{"formula": "K2NbO4H", "sg": "Cm, no. 8", "xc": "at 0 K, PBEsol", "largest clamped Pockels coefficient r [pm/V]": 110.25, "largest clamped n³r [pm/V]": 969.8, "largest clamped n³r over the permittivity along the field [pm/V]": 18.58}
{"formula": "AuAlGeSe4", "sg": "Pccm", "xc": "at 0 K, the Pockels tensor", "largest clamped Pockels coefficient r [pm/V]": 0.00, "largest clamped n³r over the permittivity along the field [pm/V]": 0.00, "clamped n³r in the best direction [pm/V]": 0.0}